Simulation summary

adsorbed CH₃CCCCH₂ on RhAl(110) (mixed Al/Rh termination, Al precoverage 15.8 nm⁻²), 1.01 nm² of surface per periodic cell
functional: optB88-vdW//rev-vdW-DF2
remark: the same calculation in rev-vdW-DF2 missed its lab check on clean surfaces; the surface itself rearranges
formation energy referenced to gas-phase CH₄ and H₂: 5.63 eV
ΔΔE_ads vs. clean surface (positive = weaker binding): -0.22 eV

wurtzite beryllium oxide, defect pair of a Li dopant on a Be site and a B dopant on a Be site (Li(Be)–B(Be)), charge state 0
functional: r2SCAN meta-GGA
remark: such values missed their lab check, which had only other elements
Be 1s binding-energy shift from the defect-free crystal in the initial-state approximation (average of 2 atoms 2.3 Å from the defect center): 0.14 eV
initial-state Be 1s core-level binding energy shift relative to the pristine crystal for an atom 2.4 Å from the defect center: -0.02 eV
initial-state Be 1s core-level binding energy shift relative to the pristine crystal for an atom 3.0 Å from the defect center: -0.32 eV
Be 1s BE(defective) − BE(pristine), initial state only, 2-atom mean for the lower-valued of 2 kinds of site at 3.6 Å from the defect centre: -0.38 eV
initial-state Be 1s core-level shift (CLS, binding-energy scale) from pristine bulk for one atom in the shell 3.6 Å from the defect center, higher in value of the shell's 2 site classes: 0.34 eV
initial-state Be 1s core-level binding energy shift relative to the pristine crystal for an atom 4.0 Å from the defect center: -0.40 eV

polar orthorhombic Hf₀.₅Zr₀.₅O₂ with Ce substituting for 12.5% of the cations, film constrained in plane to the (111) net of the polar phase, biaxially strained by +2%, own lowest-energy orientation, alloy modeled by one Hf₁₄Zr₁₄Ce₄O₆₄ SQS
functional: HSE06 on r2SCAN+rVV10 geometries
remark: not checked against measurements
energy difference from the polar Pca2_1 film, E − E_film(Pca2_1): 0.0 meV per formula unit

O interstitial near the amorphous Al₂O₃/amorphous InGaZn₄O₇ interface, 0.7 Å into the amorphous Al2O3 from interface 1, bonded to 1 Al + 3 Zn at charge +1, bonded to 1 Al + 1 Ga + 1 Zn at charge -2, Fermi level at the VBM of amorphous InGaZn4O7, against O2 molecules
functional: HSE06 hybrid DFT
remark: one site in one model; the defect moves or rebonds away from this site; not converged with the cell's size; its depth differs with its charge; not checked against measurements
ΔHf (q = +1): 0.32 eV

fluorinated α-Al2O3(0001), with 10.2 F per nm², reaction Al(OiPr)2* + F* → Al vacancy + AlF(OiPr)2(g) at a top Al atom (originally bonded to 3 F and 3 O), in a rebuilt form of the surface, 1.37 nm² cell
functional: HSE06-D3(BJ)//r2SCAN+rVV10
remark: not checked against measurements; the surface has many rebuilt forms, and lower ones may exist
desorption energy of the etching product: 6.79 eV

Pt_1 on W(211)
functional: DFT (PBEsol)
remark: the same calculation in r2SCAN+rVV10 missed its lab check on metal adatoms
adatom adsorption energy E_ads (gas-phase atom as zero, negative if bound): -7.411 eV

single Ag adatom at a close-packed step of Nb(110)
functional: r2SCAN+rVV10
remark: this method missed its lab check on metal adatoms; the program warned about an electronic state; the slab's magnetism may be an artefact
adsorption energy at the base of the step, with respect to an isolated atom (negative means binding): -3.553 eV

c-boron arsenide, defect pair of a H interstitial and a Si dopant on a B site (Hᵢ–Si(B)), charge 0, C3v symmetry, local vibrational mode: the highest of 4, mainly a stretch of Si-H
functional: r2SCAN meta-GGA
remark: the neighbours' giving way would lower it by roughly 2%
v = 0 → 1 transition wavenumber in this mode's one-dimensional anharmonic potential: 1844 cm^-1
ν_anh(0→2): 3624 cm^-1
anharmonic fundamental wavenumber with deuterium substituted for hydrogen: 1333 cm^-1
anharmonic H/D frequency ratio: 1.384
anharmonic frequency shift relative to the harmonic value: -3.5 %

monoclinic HfO2 in P21/c, C on O's site next to La on Hf's site, in its lowest form at each charge
functional: r2SCAN meta-GGA
remark: not checked against measurements
transition level ε(0/-) measured from the VBM: 2.50 eV
pressure coefficient of the energy separation from the VBM up to the (0/-1) level: -4 meV/GPa
pressure derivative of the (0/-1) level depth below the conduction-band minimum: 10 meV/GPa

amorphous oxide with a metal composition of In:Ga:Zn = 1:2:1, O atom (bonded to 1 In, 1 Ga and 2 Zn; 2.54 Å from the defect) at an O vacancy holding one H (charge -1; as H on metal; the missing O was bonded to 1 In, 1 Ga and 1 Zn; nearest metals Ga at 1.8 Å, Zn at 2.1 Å, In at 2.6 Å, Zn at 3.0 Å and Ga at 3.2 Å)
functional: r2SCAN meta-GGA
remark: not checked against measurements; a learned potential made the glass; it may ionize in a larger cell; metals trap two of the electrons, and in HSE06 such forms are almost never as stable as charge +1; without the cell's charged background, about 0.2 eV higher per unit of positive charge; with the core hole its sign may differ
initial-state O 1s core-level shift (CLS) from the mean O binding energy in the defect-free film: 0.02 eV
initial-state contribution to the O 1s binding energy shift, referenced to the same atom with no defect present: -0.15 eV

prereaction complex for gas-phase formation of Al(C₂H₅)F₂ and C₂H₆ from Al(C₂H₅)₂F and HF by protonolysis, spin-zero state
functional: ωB97M-V//ωB97X-D3(BJ)
remark: not checked against measurements
enthalpy change from the free reactants at 298 K: -49.4 kJ mol⁻¹

interstitial oxygen close to the interface between SiO₂ and GaN(11̄00), 0.6 Å into the amorphous SiO2 from interface 1, bonded to 2 Si at charge 0
functional: TASK
remark: one site in one model; shallow levels aren't counted; the defect moves or rebonds away from this site
charge state stable throughout the band gap of GaN: 0.00 e